At the r²SCAN level, orthorhombic ZnAuSr (Pnma) shows a plasma frequency of 4.53 eV, a rms Fermi velocity of 5.83 ×10⁵ m/s, a resistivity times mean free path of 15.1 ×10⁻¹⁶ Ω m², a lowest plasma frequency of 3.34 eV, a highest plasma frequency of 5.45 eV and a resistivity times mean free path along best axis of 11.2 ×10⁻¹⁶ Ω m². According to r2SCAN+rVV10, C12H15N5O5 (P-1) has a formation energy of -0.3 eV per atom.